DFT results

## ordered W0.5Mo0.5O3 in Pm, monoclinic, +1% biaxial strain in the (001) plane
LDA results
remark: doubtful
hole effective mass (harmonic mean over directions): 1.735 m_0

## ordered WSe1.5S0.5, free-standing 2D crystal, +3% uniaxial strain along a shortest lattice vector, other dimensions held
GFN1-xTB (tight binding) results
hole effective mass (harmonic mean over directions): 0.753 m_0
ΔE vs. the undeformed cell: 8.799 meV atom⁻¹
uniaxial stress (tension positive): 2.925 N/m

## ordered Na0.6K0.4F in R-3m, rhombohedral
revPBE+D3(BJ) results
hole effective mass (harmonic mean over directions): 3.284 m_0

## Sn2CO6 in C222
r2SCAN+D3(BJ) results
remark: doubtful
hole effective mass (harmonic mean over directions): 4.767 m_0